DFT results

* surface reaction CH3C(CH3)NH_ads → CH3C(CH3)N_ads + H_ads on single-crystal Mo(110): RPBE//rev-vdW-DF2 (remark: not checked against measurements) reaction energy (each species adsorbed separately) -1.10 eV
* bare Ru(0001), reaction Ru(tmm)(CO)3 → Ru(tmm)(CO)2* + CO* (Ru(tmm)(CO)3 = tricarbonyl(trimethylenemethane)ruthenium) at a full inhibitor layer of ethanol (bound by EtOH → C2H5O* + ½ H2; 5.7 per nm²), less one molecule per cell,, 1.57 nm² cell: rev-vdW-DF2//r2SCAN+rVV10 (remark: not checked against measurements; the inhibitors move aside, over an unknown barrier) reaction energy (from the separated reactants to the adsorbed products) -1.29 eV